Computed values

[PBEsol ΔSCF on r²SCAN+rVV10 geometries] hydroxylated monoclinic ZrO2(001), with 7.5 bridging OH per nm², C atom (in C7H12HfNO; bonded to 3 H and N; one of 2 alike) of the adsorbed product of the step O-Hf(C5H5)(NMe2)2* + H2O → O-Hf(C5H5)(NMe2)(OH)* + HNMe2 (earlier: HfCp(NMe2)3 binds at O-H and loses NMe2 as HNMe2), coverage 0.93 per nm² (remark: not checked against measurements; the product may have lower forms): ΔEB(C 1s) relative to C bound to one N and 3 H in gaseous (C5H5)Hf[N(CH3)2]3 = -0.50 eV
[rev-vdW-DF2] subsurface interstitial F under the Pd(111) surface, the most weakly bound atom of an adsorbed layer of 10.1 F atoms/nm² (6 per cell), with the others left on the surface, most stable site up to 2.15 Å deep (remark: a host atom moved far off its site; metastable, as a structure with a displaced host atom lies lower): F height above the topmost atoms of the clean surface = -0.41 Å, nearest-neighbor F–Pd distance = 1.99 Å, nearest-neighbor F–F distance between this atom and the rest of the layer = 2.48 Å, Bader effective charge of F = -0.62 e